Calculated properties

PET-OMAD-S (machine-learned potential) gives GeHfSiN₄ [Pm] (remark: doubtful: the cell and its end members may not have kept one structure) an energy of mixing ΔE_mix (reference states: GeSi₂N₄ and GeHf₂N₄, both in space group Pm) of 31.85 meV atom⁻¹.